First-principles data

## hexagonal SnY₂N in P6₃/mmc
DFT (PBEsol) results
remark: without LO-TO splitting
ω_max(Γ): 411 cm^-1

## tetragonal Sc₄O₅ in I4/m
MACE-MPA-0 (machine-learned potential) results
remark: without LO-TO splitting
ω_max(Γ): 415 cm^-1